Ca-Au compound Ca5Au2 (space group C2/c), structure optimized with r2SCAN, axes chosen so that a > c > b | r2SCAN + Boltzmann transport with a constant mean free path (remark: not checked against measurements) | orbital MR (B ⊥ I, Bλ = 100 T nm, three-axis average) 4.7 % | orbital MR (B ⊥ I, Bλ = 1000 T nm, three-axis average) 93 % | orbital LMR at B × MFP = 100 T nm (mean of three axes) 3.0 % | orbital LMR at B × MFP = 1000 T nm (mean of three axes) 48 %
Nb-Ga compound NbGa3 (space group I4/mmm), after r2SCAN structural relaxation | HSE06 + Boltzmann transport with a constant mean free path (remark: not checked against measurements) | orbital MR (B ⊥ I, Bλ = 100 T nm, three-axis average) 2.7 % | orbital MR (B ⊥ I, Bλ = 1000 T nm, three-axis average) 64 % | orbital LMR at B × MFP = 100 T nm (mean of three axes) 0.60 % | orbital LMR at B × MFP = 1000 T nm (mean of three axes) 5.0 %
Pd2Tl (space group Pnma), r2SCAN structure, axes b < a < c | LAK + Boltzmann transport with a constant mean free path (remark: not checked against measurements) | orbital MR (B ⊥ I, Bλ = 100 T nm, three-axis average) 2.4 % | orbital MR (B ⊥ I, Bλ = 1000 T nm, three-axis average) 52 % | orbital LMR at B × MFP = 100 T nm (mean of three axes) 1.5 % | orbital LMR at B × MFP = 1000 T nm (mean of three axes) 31 %
Nb3In (space group Pm-3n), r2SCAN structure | PBEsol + Boltzmann transport with a constant mean free path (remark: not checked against measurements; the lattice has imaginary phonons at 295 K in one or more functionals) | orbital MR (B ⊥ I, Bλ = 100 T nm, three-axis average) 3.0 % | orbital MR (B ⊥ I, Bλ = 1000 T nm, three-axis average) 69 % | orbital LMR at B × MFP = 100 T nm (mean of three axes) 1.0 % | orbital LMR at B × MFP = 1000 T nm (mean of three axes) 11 %